ZnIn2CdF6 [P4/mmm], at 3 GPa by HSE06 -> lattice parameter a 4.286 angstrom, length of lattice vector c 8.440 angstrom, ρ 5.585 g cm⁻³, avg. NN distance r_NN 2.240 angstrom, average nearest-neighbor distance at the 12-coordinate In site 3.016 angstrom
Ir₄CuAuZn₆ [C2/m, #12], C2/m configuration by r2SCAN -> lattice parameter a 8.364 angstrom, lattice parameter b 6.219 angstrom, length of lattice vector c 6.653 angstrom, ρ 14.37 g cm⁻³, avg. NN distance r_NN 2.575 angstrom
Hf₂InN [R3̄m, #166] by r2SCAN -> lattice parameter a 3.219 angstrom, length of lattice vector c 22.29 angstrom, ρ 12.10 g cm⁻³, avg. NN distance r_NN 2.451 angstrom, distance from nitrogen to the closest atom in its first coordination shell 2.239 angstrom, maximum distance from N to its first-shell neighbors 2.239 angstrom
PuNi₅ [P6/mmm, #191], +1% isotropic strain within the (0001) plane by PBEsol -> lattice parameter a 4.852 angstrom, length of lattice vector c 3.871 angstrom, ρ 11.31 g cm⁻³, avg. NN distance r_NN 2.458 angstrom, distance from plutonium to the closest atom in its first coordination shell 2.801 angstrom, maximum distance from Pu to its first-shell neighbors 3.103 angstrom; vs measured: unstrained PuNi5 (CaZn5 type, P6/mmm): a = 4.87, c = 3.97 Å, density 10.8 g/cm³ (X-ray)
Pt₂Sn₃ [P2₁/m, #11] by r2SCAN -> lattice parameter a 6.590 angstrom, lattice parameter b 3.954 angstrom, length of lattice vector c 8.791 angstrom, ρ 10.85 g cm⁻³, avg. NN distance r_NN 2.676 angstrom, interaxial angle β in the conventional cell 94.12 °
C₈H₁₂O₄ [P1̄, #2], at 2 GPa by r²SCAN+D3(BJ) -> lattice parameter a 5.507 angstrom, lattice parameter b 5.733 angstrom, length of lattice vector c 6.015 angstrom, ρ 1.646 g cm⁻³, avg. NN distance r_NN 1.117 angstrom, distance from oxygen to the closest atom in its first coordination shell 0.973 angstrom
Cs₂AuBi [Cmcm, #63], +3% isotropic strain within the (001) plane by HSE06 -> lattice parameter a 12.30 angstrom, lattice parameter b 8.352 angstrom, length of lattice vector c 7.274 angstrom, ρ 5.970 g cm⁻³, avg. NN distance r_NN 3.262 angstrom, distance from bismuth to the closest atom in its first coordination shell 2.752 angstrom
Ta₁₂RhAuSb₂ [Pmm2, #25] by r2SCAN -> lattice parameter a 5.226 angstrom, lattice parameter b 5.228 angstrom, length of lattice vector c 10.45 angstrom, ρ 15.79 g cm⁻³, avg. NN distance r_NN 2.663 angstrom, distance from tantalum to the closest atom in its first coordination shell 2.500 angstrom